{"formula": "loss of one H atom from adsorbed CH3NH to the Co/Si-terminated CoSi2(110) surface, leaving CH2NH* and H*", "xc": "harmonic transition-state theory on RPBE//rev-vdW-DF2", "decadic logarithm of the forward rate coefficient in s⁻¹ at 200 °C": 2.3, "decadic logarithm of the forward rate coefficient in s⁻¹ at 300 °C": 4.0, "decadic logarithm of the forward rate coefficient in s⁻¹ at 400 °C": 5.3, "log10 of the reverse rate constant in s⁻¹ at 300 °C, per site at unit coverages": 7.0}
{"formula": "Me-amd* + H2O* → HMe-amd* + OH* on the Ni(111) surface", "case": "HMe-amd: N,N'-dimethylacetamidine, Me-amd: N,N'-dimethylacetamidinate", "xc": "harmonic transition-state theory on r2SCAN+rVV10//rev-vdW-DF2", "remark": "the same calculation in rev-vdW-DF2 missed its lab check on barriers", "200 °C forward rate constant per site at unit coverages, log10(k/s⁻¹)": 7.6, "300 °C forward rate constant per site at unit coverages, log10(k/s⁻¹)": 8.0, "400 °C forward rate constant per site at unit coverages, log10(k/s⁻¹)": 8.3, "log10 of the reverse rate constant in s⁻¹ at 300 °C, per site at unit coverages": 8.6}
{"formula": "the reaction SiHN(CH3)2* → SiN(CH3)2* + H* on Si-terminated tetragonal MoSi2(112)", "xc": "harmonic transition-state theory on rev-vdW-DF2", "remark": "this method missed its lab check on barriers; the surface itself rearranges; a lower path, on which other bonds change too, may exist; the barrier may be too low, as DFT didn't follow the whole path", "decadic logarithm of the forward rate coefficient in s⁻¹ at 200 °C": 4.6, "decadic logarithm of the forward rate coefficient in s⁻¹ at 300 °C": 6.3, "decadic logarithm of the forward rate coefficient in s⁻¹ at 400 °C": 7.5}
{"formula": "step in which adsorbed CH3N(CH2)CH2 and adsorbed O react to give adsorbed CH3N(CH)CH2 and adsorbed OH on Mo(110)", "xc": "harmonic transition-state theory on RPBE//rev-vdW-DF2", "200 °C forward rate constant per site at unit coverages, log10(k/s⁻¹)": -0.7, "300 °C forward rate constant per site at unit coverages, log10(k/s⁻¹)": 1.7, "400 °C forward rate constant per site at unit coverages, log10(k/s⁻¹)": 3.3, "log10 of the reverse rate constant in s⁻¹ at 300 °C, per site at unit coverages": 8.1}
{"formula": "loss of one H atom from adsorbed CH3C(CH3)NCCHN to the Al/Co-terminated CoAl(110) surface, leaving CH3C(CH2)NCCHN* and H*", "xc": "harmonic transition-state theory on RPBE//rev-vdW-DF2", "decadic logarithm of the forward rate coefficient in s⁻¹ at 200 °C": 1.9, "decadic logarithm of the forward rate coefficient in s⁻¹ at 300 °C": 3.8, "decadic logarithm of the forward rate coefficient in s⁻¹ at 400 °C": 5.1, "log10 of the reverse rate constant in s⁻¹ at 300 °C, per site at unit coverages": 6.9}
{"formula": "cyclo[CH(SiH2)CHCHCHCH]* → cyclo[CH(SiH)CHCHCHCH]* + H* on Ni/Si-terminated NiSi(111)", "xc": "harmonic transition-state theory on r2SCAN+rVV10//rev-vdW-DF2", "remark": "the same calculation in rev-vdW-DF2 missed its lab check on barriers; the surface itself rearranges; a lower path, on which other bonds change too, may exist", "decadic logarithm of the forward rate coefficient in s⁻¹ at 200 °C": 10.2, "decadic logarithm of the forward rate coefficient in s⁻¹ at 300 °C": 10.7, "decadic logarithm of the forward rate coefficient in s⁻¹ at 400 °C": 11.0, "log10 of the reverse rate constant in s⁻¹ at 300 °C, per site at unit coverages": 7.4}
{"formula": "the reaction cyclo[C(CH2CH2)CHCHCHCHCH]* + O* → cyclo[C(CHCH2)CHCHCHCHCH]* + OH* on Ru(10-15)", "xc": "harmonic transition-state theory on optB88-vdW//rev-vdW-DF2", "remark": "the same calculation in rev-vdW-DF2 missed its lab check on barriers; a lower path, on which other bonds change too, may exist", "200 °C forward rate constant per site at unit coverages, log10(k/s⁻¹)": -3.1, "300 °C forward rate constant per site at unit coverages, log10(k/s⁻¹)": -0.3, "400 °C forward rate constant per site at unit coverages, log10(k/s⁻¹)": 1.6, "log10 of the reverse rate constant in s⁻¹ at 300 °C, per site at unit coverages": -3.4}
{"formula": "formation of SiBr2I* and an adsorbed bromine atom from SiBr3I* on silicon-terminated C49-type TiSi2(021) (Miller indices for a < c < b)", "xc": "harmonic transition-state theory on optB88-vdW//rev-vdW-DF2", "remark": "the same calculation in rev-vdW-DF2 missed its lab check on barriers", "decadic logarithm of the forward rate coefficient in s⁻¹ at 200 °C": 10.2, "decadic logarithm of the forward rate coefficient in s⁻¹ at 300 °C": 10.6, "decadic logarithm of the forward rate coefficient in s⁻¹ at 400 °C": 10.9, "log10 of the fraction of gas-phase collisions with the surface that lead to reaction at 300 °C": -0.6}